Simulation summary

According to DFT (PBEsol), tetragonal Li2AuAsO4 in No. 111 has a calculated density of 5.940 g/cc, an average nearest-neighbor distance of 1.871 Å, a unit-cell parameter a of 4.804 Å, a unit-cell parameter c of 4.237 Å and an average nearest-neighbor distance at the 4-coordinate O site of 2.018 Å. According to DFT (PBEsol), defect chalcopyrite CdAl2S4 in I-4 has a lowest q = 0 optical phonon frequency ν_opt (minus sign if imaginary) of 87.10 1/cm, a mean high-frequency relative permittivity of 5.304, an isotropically averaged refractive index n(λ → ∞) of 2.303 and a birefringence n∥ − n⊥ relative to the optic axis of -0.027.